DFT results

RPBE//r²SCAN+rVV10 predicts that the reaction NMe3 → C3H8N* + H* (by C-H scission, with the H going to the surface's N; NMe3 = trimethylamine) on bare TiN(100) slab (A = 1.16 nm² per cell) (remark: not checked against measurements) has a reaction energy to the adsorbed products, relative to the separated reactants of 1.69 eV.
HISS predicts that oxygen vacancy in low-density amorphous InGaZnO4 (5.53 g/cm³) (simulation cell of 168 atoms, sample ID 3) (remark: a learned potential made the glass; not checked against measurements) has a (+2/0) charge transition level below the conduction band minimum, between the most stable site of each charge state of 0.22 eV.
r2SCAN predicts that the migration of a substitutional Zr impurity atom into a neighboring V_Al in aluminum (Fm-3m, No. 225) (jump vector (0, 0.5, 0.5) in fractional coordinates, jump length 2.83 Å) (remark: not checked against measurements) has a migration barrier of 1.03 eV.
LDA predicts that monoclinic (P21/c) HfO2 with Sc on 3.12% of the cation sites and H on 1.56% of the anion sites (stress-free, one quasi-random Hf31ScO63H cell) has a mean static dielectric constant at fixed strain of 17.2, a minimum principal static dielectric constant (clamped, constant strain) of 14.2, an intermediate principal clamped static permittivity ε^S of 17.9 and a highest principal static relative permittivity at constant strain of 19.7.
HSE06 (partly with r²SCAN force constants) + T-matrix and Boltzmann transport gives a Sb-on-Ga substitution (SbGa) in beta-gallia (octahedral Ga site, neutral charge state, defect concentration 1 × 10²⁰ cm⁻³) (remark: the same calculation in r2SCAN missed its lab check) a mode-averaged phonon scattering rate at 1.5 THz due solely to defect-induced mass disorder of 0.29 ns⁻¹, a mode-averaged phonon scattering rate at 2 THz due solely to defect-induced mass disorder of 1.3 ns⁻¹, a mode-averaged phonon scattering rate at 3 THz due solely to defect-induced mass disorder of 14 ns⁻¹, a mode-averaged phonon scattering rate at 4 THz due solely to defect-induced mass disorder of 31 ns⁻¹ and a mode-averaged phonon scattering rate at 6 THz due solely to defect-induced mass disorder of 16 ns⁻¹.
r²SCAN+rVV10 gives a CuInP2S6 monolayer (CuInP2S6-type) (at -4% biaxial strain, uniform polarization reversal at fixed lattice, at the transition state) (remark: not checked against measurements) a Cu-S distance (Cu with 6 neighbors) of 2.52 Å and a In-S distance (In with 6 neighbors) of 2.61 Å.
transition-state theory on optB88-vdW//r²SCAN+rVV10 (no better than guessing on published processes) predicts that the initial uptake of (1-ethyl-1,4-cyclohexadiene)(ethylbenzene)ruthenium after the inhibitor trimethoxy(propyl)silane (100 Pa; a full layer wherever it stays) on clean ruthenium (0001) versus OH-terminated amorphous SiO2 (4.1 OH/nm²) (precursor partial pressure 10 Pa) (remark: r2SCAN+rVV10 missed its lab check on sticking probabilities; first steps on ideal surfaces, not a film's selectivity; one patch of a glass that a learned potential made; the reference surface relaxed to a lower form; the slab has a lower form; this approach missed its lab check on selectivity; uptake on Ru(0001) is rough; uptake on SiO2 is rough) has a log10 of the ratio of the uptake rate on Ru(0001) to that on SiO2 at 150 °C of -26.0, a log10 of the ratio of the uptake rate on Ru(0001) to that on SiO2 at 250 °C of 4.4 and a log10 of the ratio of the uptake rate on Ru(0001) to that on SiO2 at 350 °C of 4.0.
rev-vdW-DF2 gives an ordered monolayer of the phosphonic acid C8H19O3P (R-PO(OH)2 → RPO3H* + ½ H2, R = octyl) on bare Mo(110) (4.09 molecules per nm², 2 per cell) (remark: this kind of calculation missed its lab check) a film thickness from the topmost atom of the uncoated substrate to the topmost atom of the monolayer, ignoring hydrogen of 10.7 angstrom.
r²SCAN+rVV10 predicts that the 180° DW on (10-10) in wurtzite-type Al0.583Mg0.278Ta0.139N (inversion domain boundary of zigzag IDB* type, one randomly generated alloy arrangement with 216 sites) (remark: not checked against measurements; the walls aren't all flat) has a domain-wall energy of 183 mJ/m² and a mean E_b for domain wall motion by one step, wall kept flat of 270 mJ/m².
RPBE//rev-vdW-DF2 predicts that SiH3_ads on ruthenium (0001) (remark: the same calculation in rev-vdW-DF2 missed its lab check) has a formation energy ΔE_f with respect to gaseous SiH4 and H2 of -1.96 eV.
r²SCAN (VASP) predicts that the Ge-on-Si substitutional defect at the (0001)-plane I3 (T2) SF in silicon (P63/mmc, No. 194) (q = 0, with respect to the same defect in the bulk) (remark: not checked against measurements) has an E_seg (hexagonal stacking, 1.2 Å from the fault midplane) of -0.005 eV, an E_site at d = 2.0 Å from the fault center (cubic layer) of 0.015 eV, an E_site at d = 4.3 Å from the fault center (cubic layer) of 0.014 eV, an E_seg (hexagonal stacking, 5.1 Å from the fault midplane) of -0.003 eV and an E_seg (hexagonal stacking, 13.8 Å from the fault midplane) of 0.000 eV.
B2GP-PLYP-D3(BJ)//ωB97X-D3(BJ) gives RuI(CO)⁻ formation by electron attachment to gas-phase RuI2(CO) with loss of a neutral iodine atom (remark: not checked against measurements) a thermochemical threshold at 0 K of -0.31 eV.
RPBE on r²SCAN+rVV10 geometries predicts that one Ni atom on free-standing monolayer 1H-WS2 with two S vacancies, one in each face and as close as they can be (remark: the same calculation in r2SCAN+rVV10 missed its lab check) has a binding strength at the deepest site, measured from the isolated atom (positive if bound) of 3.36 eV, a transition-state energy relative to the isolated atom, for passage through the sheet of -0.32 eV, an energy relative to an adatom on the pristine sheet at its deepest site of -0.99 eV and a transition-state energy for passing through the sheet, relative to an adatom on the pristine sheet of 2.05 eV.
optB88-vdW//rev-vdW-DF2 gives the elementary step *EtCp + *O → *cyclo[C(CHCH3)CHCHCHCH] + *OH over Rh(211) (remark: not checked against measurements) a Δ_rE for separately adsorbed species of -0.44 eV.
RPBE//rev-vdW-DF2 predicts that SiCl2N(CH3)2* → N(CH3)2* + SiCl2* on Co/Si-terminated CoSi(100) has an energy barrier for the surface reaction from the adsorbed initial state of 0.80 eV.
r2SCAN predicts that an In atom (bonded to 5 O; 3.20 Å from the defect) at an O vacancy holding one H (charge -1; as H on metal; the missing O was bonded to 1 In, 1 Ga and 2 Zn; nearest metals Zn at 1.6 Å, In at 2.0 Å, In at 2.2 Å, Zn at 2.3 Å and Ga at 3.0 Å) in amorphous In-Ga-Zn oxide (In:Ga:Zn = 4:2:3) (remark: such values missed their lab check, which had only other elements; a learned potential made the glass; it may ionize in a larger cell; metals trap two of the electrons, and in HSE06 such forms are almost never as stable as charge +1) has a ¹¹⁵In quadrupolar coupling constant C_Q of 155 MHz and an asymmetry parameter of the nuclear quadrupole interaction of 0.57.
HISS predicts that Sb on N's site in beta-Si3N4 (P63/m) (on the N site with 3 Si neighbours at a mean 1.74 Å, net spin 1 μB at charge +1 and 0 μB at charge 0) (remark: it has rearranged away from the named sites; one charge is never the lowest (negative U); this method missed its lab check) has an ε(+/0) − E_v of 2.20 eV and an E_c − ε(+/0) of 4.42 eV.
LC-ωPBE-D3(BJ)/SMD//B3LYP-D4 gives the aqueous cleavage of the Si-N bond of Si(NH2)3-N(CH3)SiH3 (a cluster model of SiCN) by acid hydrolysis with H3O⁺ (3 further explicit waters, etchant at 1 mol/L, associative path) (remark: this method missed its lab check; in ωB97M-V/SMD it lies below a neighboring minimum, so is no barrier from that side) a ΔG(TS5) vs. separated reactants (H transfer, 25 °C) of -69.9 kJ mol⁻¹.
r²SCAN+rVV10 gives a freestanding Hf0.5Zr0.5O2 membrane with (-111) faces and 5 cation layers, derived from the monoclinic P21/c polymorph (ordering: alternating Hf/Zr planes, surface substitution: O → NH, 2 per face per cell, cell area: 44 Å²) (remark: not checked against measurements; sensitive to the arrangement of H; the k-mesh can miss a band edge) an IP (average of both sides) of 5.56 eV, an average electron affinity (EA) of the top and bottom surfaces of 1.76 eV and a calculated bandgap energy (counting any surface states) of 3.80 eV.
r²SCAN + T-matrix and Boltzmann transport gives interstitial H (H_i) in zinc-blende indium(III) arsenide (q = +1, n_def = 1 × 10²⁰ cm⁻³, no scattering by free carriers) (remark: this method missed its lab check on dopants that give free carriers; the defect's scattering is probably a little low; the host's gap nearly or wholly closes in this functional; rough, as an atom is too loosely held to be harmonic) a κ_L reduction at room temperature of 49 % and a Δ(1/κ) at room temperature of 40 m K/kW.
transition-state theory on HSE06-D3(BJ)//r²SCAN+rVV10 predicts that dicarbonyl(cyclopentadienyl)(ethyl)ruthenium adsorbed on a-WO3 surface (4.1 OH nm⁻²) representing the native oxide of tungsten (1.46 nm² supercell, gas pressure 10 Pa) (remark: not checked against measurements; one patch of a glass that a learned potential made) has a lg θ_eq for molecular adsorption at 250 °C, with no reactions considered of -5.9.
rev-vdW-DF2 gives the reaction Al(Me-amd)(C2H5)2* → Al(Me-amd)(C2H5)* + C2H5* on Al-terminated RuAl(100) (Me-amd: N,N'-dimethylacetamidinate) (remark: this method puts whole depositions too far uphill) a Δ_rE for separately adsorbed species of 0.03 eV.
HSE06 (relaxed in HSE06) predicts that interstitial O in a non-crystalline In-Ga-Zn mixed oxide (In:Ga:Zn = 2:1:1 by moles of metal) (O_a–O_b peroxo species when q = 0, r(O_a–Ga) = 2.01 Å, r(O_a–In) = 2.18 Å, r(O_b–In) = 2.20, 2.21, 2.60 Å) (remark: a learned potential made the glass; not checked against measurements, and a related check on crystals missed; one site in one model) has an E_c − ε(0/-) of 0.40 eV, an E_c − ε(-/2-) of 0.88 eV, an ε(0/2-) − E_v of 1.88 eV, an ε(0/-) − E_v of 2.12 eV and an ε(-/2-) − E_v of 1.64 eV.
a collision-limit estimate on r²SCAN-D4//PBE0-D3(BJ) with Lindemann falloff predicts that the gas-phase reaction CHCCHCHCHO → CHCHCCH + HCO (remark: not checked against measurements) has an upper-limit log10 k (k in s⁻¹) at 300 °C with 100 Pa of N2 as bath gas of -16.7.
ωB97M-V//ωB97X-D3(BJ) gives the gas-phase reaction Al(CH3CH(CH3)O)(CH3)2 + cyclo[CH2SiH2CH2SiH2] → Al(CH2SiH2CH2SiH2CH3)(CH3CH(CH3)O)(CH3) (second reactant: a molecular model of a carbosilane ring of two Si; surface modeled: a low-k organosilicate) (remark: not checked against measurements; the new group bends back onto the metal, which a surface may not allow) an enthalpy change of the reaction at 298 K of -116.4 kJ mol⁻¹, a free enthalpy of reaction Δ_rG at 100 °C and 1 bar of -43.6 kJ mol⁻¹, a free enthalpy of reaction Δ_rG at 200 °C and 1 bar of -24.3 kJ mol⁻¹, a free enthalpy of reaction Δ_rG at 300 °C and 1 bar of -5.1 kJ mol⁻¹ and a free enthalpy of reaction Δ_rG at 400 °C and 1 bar of 13.9 kJ mol⁻¹.
HSE06 predicts that missing O atom with 2 F atoms added, near the boundary of amorphous Al2O3 on amorphous In3GaZn2O8 (0.4 Å into the a-Al2O3 from interface 2) (remark: one site in one model; includes a wider rearrangement of the stack; not checked against measurements) has a −ΔE for the capture of 2 free F atoms, with q = 0 before and after capture of 10.41 eV.
B2GP-PLYP-D3(BJ)//ωB97X-D3(BJ) gives the gas-phase dissociative electron attachment e⁻ + ZnEt2(NCMe) → ZnEt(NCMe) + C2H5⁻ (NCMe: acetonitrile) (remark: not checked against measurements) a thermochemical threshold at 0 K of 3.21 eV.
transition-state theory on rev-vdW-DF2//r²SCAN+rVV10 predicts that the reaction Ru(tmm)(CO)3 → Ru(tmm)(CO)2* + CO* (Ru(tmm)(CO)3 = tricarbonyl(trimethylenemethane)ruthenium) at a full inhibitor layer of trimethoxy(propyl)silane (bound by Si(nPr)(OMe)3 → SiC6H15O3* + ½ H2; 1.8 per nm²) on pristine Pt(111) (1.67 nm² supercell, gas pressure 10 Pa) (remark: not checked against measurements; from a constrained structure, not a true saddle; the inhibitors move aside, over an unknown barrier; the top may be a constrained point on the way into the layer; with estimated vibrations) has an E_a(from adsorbed state, 250 °C) in the Arrhenius rate law of 0.02 eV, a lg(k/s⁻¹) for the reaction starting from the adsorbed state, 250 °C of 11.9, a common logarithm of the rate coefficient for the reverse process (per second) at 250 °C of 11.9 and a log10 of the site-normalised forward rate (s⁻¹) at 250 °C, reverse step neglected of 1.4.
rev-vdW-DF2 gives cod adsorbed on Si-terminated IrSi(011) (axes b < a < c) (cod: 1,5-cyclooctadiene) a ΔZPVE on adsorption of 0.03 eV, a net charge of the adsorbed species by Bader analysis of -1.29 e, an adsorption-induced work function change at a coverage of one adsorbate per 1.57 nm² of -0.48 eV and a highest harmonic vibrational frequency of the adsorbate of 2969 cm⁻¹.
PBEsol on r²SCAN geometries predicts that substitutional Sn on the Ta site in amorphous TaN (unweighted average over sites) (remark: not checked against measurements; a learned potential made the glass; some hops differ from the host atom's; only 1 site gave a value; sites were chosen for an easy hop of the host's atom) has an energy gained on bringing a Ta vacancy from far away to a neighbouring site of 2.20 eV and a relative activation energy for vacancy hopping vs Ta (barrier difference less binding) of -1.98 eV.
PBEsol predicts that wurtzite-structure AlN containing 4.17 at.% magnesium and 4.17 at.% hafnium relative to total cations (fully relaxed, single Al44Mg2Hf2N48 SQS) (remark: the same calculation in r2SCAN+rVV10 missed its lab check) has an ε∞ (E ⊥ c) of 4.69 and an extraordinary component of the high-frequency dielectric tensor, E ∥ c of 4.96.
r2SCAN predicts that non-polar orthorhombic (Pbcn) Hf0.5Zr0.5O2 with Te on 3.12% of the cation sites (stress-free, one quasi-random Zr16Hf15TeO64 cell) (remark: not checked against measurements) has an energy referenced to the polar Pca21 structure of 50.9 meV per formula unit.